Calculated properties

| crystal | case | theory | remark | result |
|---|---|---|---|---|
| free-standing (011) slab of polar orthorhombic (Pca21) ZrO2 with 8 cation layers | polar axis along c, 1 O replaced by NH on each surface per 38 Å² cell | r2SCAN+rVV10 | not checked against measurements; it may have no barrier to the lower form; only metastable | average M–(μ_3-NH) bond length at the P+ surface 2.30 Å; average net Bader charge of 3-fold cation-coordinated NH at the positive polar surface -1.24 e; mean bond distance from O to its 2 nearest-neighbor cations at the surface the polarization points toward 2.01 Å; ⟨q_Bader⟩ of O_2c at the positive polar surface -1.29 e; mean bond distance from O to its 3 nearest-neighbor cations at the surface the polarization points toward 2.13 Å; ⟨q_Bader⟩ of O_3c at the positive polar surface -1.31 e |
| isolated AlN(11-20) slab of 10 cation planes built from the P6_3mc wurtzite phase | 4 H2O adsorbed on each surface per 27 Å² cell | r2SCAN+rVV10 | not checked against measurements | mean bond length of NH bound to 3 cations (inside the film) 1.89 Å; mean Bader charge of NH bound to 3 cations (inside the film) -1.62 e |